* PtSnZr$_{2}$ (C2/m), 2 + 2 superlattice: MACE-MPA-0 (machine-learned potential) Hill-averaged shear modulus G$_{H}$ 37.04 GPa, Hill Young's modulus E$_{H}$ 100.9 GPa, Poisson's ratio from the Hill-averaged bulk and shear moduli 0.363, longitudinal sound speed in the polycrystalline material 4.225 km/s, polycrystalline transverse sound velocity 1.962 km/s, elastic Debye temperature θ$_{D}$ 236.9 K
* Ge$_{2}$O$_{8}$SnZr (Cmmm), 1 + 1 superlattice: MACE-MPA-0 (machine-learned potential) B$_{0}$ 193 GPa